## InO₃Ta in C2/c, spin-restricted
r²SCAN results
calculated band gap: 0.67 eV

## Zr3Te4 in P63/m
r2SCAN+rVV10 results
calculated band gap: 0.00 eV

## AgAlTe₄Zn₂ in P-42m
G0W0 with spin-orbit coupling results
calculated band gap: 1.71 eV

## AlPSeZn in R3m
HSE results
calculated band gap: 2.89 eV